SiH(NMe2)3 adsorbed on bare Rh(111), 1.01 intact molecules per nm²
functional: r2SCAN+rVV10
remark: partly dissociated, with a bond stretched by over 18%; at best metastable, as a reacted form is lower in r2SCAN+rVV10
net Bader charge on the adsorbate: 0.31 e
work function change on adsorption: -1.42 eV

atomic Ti adsorbed on Si-terminated C54-TiSi2(111)
functional: r2SCAN+rVV10//rev-vdW-DF2
remark: the same calculation in rev-vdW-DF2 missed its lab check
formation energy (against Ti(s)): -0.38 eV

Hf₀.₅Zr₀.₅O₂:Be (Pca2₁, 6.25% cation-site substitution, 3.12% of O sites vacant for charge balance), zero external stress, one Hf₁₅Zr₁₅Be₂O₆₂ SQS supercell, one domain, index 1 for the long axis and 3 for the polar axis, pointing along P relative to fluorite
functional: HSE06
remark: not checked against measurements
piezoelectric constant d33: -0.2 pm/V
piezoelectric constant d31: -3.0 pm/V
piezoelectric constant d32: -1.5 pm/V
piezoelectric constant d15: -1.2 pm/V
piezoelectric constant d24: 8.7 pm/V
piezoelectric constant d33,f of a clamped film (along c): -1.45 pm/V

monoclinic HfO₂(1̄11) hydroxylated to 2.3 bridged and 2.3 terminal OH groups/nm², Cl atom (in ClMoO2; bonded to Mo) of the adsorbed product of the step O-H* + MoO2Cl2 → O-MoO2Cl* + HCl, adsorbed at a surface density of 0.76 × 10¹⁴ per cm²
functional: r2SCAN ΔSCF on r2SCAN+rVV10 geometries
remark: its lab check passed, but had no case like this; the product may have lower forms
core-level Cl 2p3/2 binding energy (from the vacuum level of the adsorbate-free surface, calibrated to one measured line): 204.40 eV

layered hexagonal Al₀.₆₇Sc₀.₃₃N (layers constrained to be planar) doped with 6.25% Ca on the cation sublattice and charge-compensated by 2.08% vacancies on the N sublattice, no applied stress, one SQS realization with cell contents Al₂₉Sc₁₆Ca₃N₄₇
functional: r2SCAN+rVV10
volume per cation site: 22.68 Å³
c/a ratio: 1.234

GaAs (gallium arsenide), Au_{Ga} center, -2 charge state, excluding phonon scattering by free carriers
functional: PBEsol (partly with r2SCAN force constants) + T-matrix and Boltzmann transport
remark: the same calculation in r2SCAN missed its lab check on dopants that give free carriers; the defect's scattering is probably a little low; from a small supercell, whose images affect the defect strongly
lattice thermal conductivity at 300 K (1e17 defects/cm³): 35.8 W/(m K)
lattice thermal conductivity at 300 K (1e18 defects/cm³): 34.8 W/(m K)
lattice thermal conductivity at 300 K (1e19 defects/cm³): 30.2 W/(m K)
lattice thermal conductivity at 300 K (1e20 defects/cm³): 18.9 W/(m K)
lattice thermal conductivity at 300 K (1e21 defects/cm³): 7.64 W/(m K)

CCHCCHO(ads) → CCHCCO(ads) + H(ads) on the Ru(101̄5) surface
functional: optB88-vdW//rev-vdW-DF2
remark: not checked against measurements
reaction energy (each species adsorbed separately): 0.17 eV

α-alumina (R3̄c), N_{O}-Cuᵢ, lowest-energy structure taken separately for each charge
functional: r²SCAN
remark: not checked against measurements
relaxation volume (charge +1, Fermi level at the valence band top): 12.1 Å³
relaxation volume (charge +1, Fermi level at the conduction band bottom): 20.1 Å³

bcc Mo(110) / 1 atomic plane of hcp Ti(0001) / bcc Mo(110) junction, from bottom to top, 15:14:15 cell coincidence, strain no more than 0.9%, close-packed rows aligned
functional: r2SCAN + Landauer transport
remark: this method missed its lab check on sharp joins of pure metals; an idealized interface; a layer is distorted or partly rebuilt
specific resistance: 0.733 fΩ m²
mean electron reflection probability: 45.7 %
Landauer conductance per area: 0.6243 ×10¹⁵ S/m²

Pt(111) with a terrace O density of 0.9 per nm², etch step *PtO + *O → PtO2(g) (the Pt is an adatom, and takes O from the terrace), lateral cell area of 1.07 nm²
functional: transition-state theory on rev-vdW-DF2//r2SCAN+rVV10
remark: not checked against measurements; its electronic state is in doubt; the products lie above the transition state
log10 of the rate constant of crossing the barrier in s⁻¹ (25 °C): 2.1
log10 of the rate constant of crossing the barrier in s⁻¹ (250 °C): 7.0
log10 of the rate constant of crossing the barrier in s⁻¹ (600 °C): 9.6

gas-phase dissociative electron attachment e⁻ + Si(OH)(OtBu)3 → Si(OH)(OtBu)2 + OtBu⁻
functional: ωB97M-V//ωB97X-D3(BJ)
remark: not checked against measurements
thermochemical threshold energy at 0 K: 3.76 eV

orthorhombic Hf0.5Zr0.5O2(100) on amorphous Al2O3, O atom (bonded to 2 Hf at 2.07 to 2.15 Å and 1 Zr at 2.10 Å; 2.1 Å into the orthorhombic Hf0.5Zr0.5O2 from the interface) in a stack
functional: HSE06
remark: one small model of the interface; the alloy is an ordered stand-in
intrinsic-atomic-orbital (IAO) charge of O (ground state): -0.79 e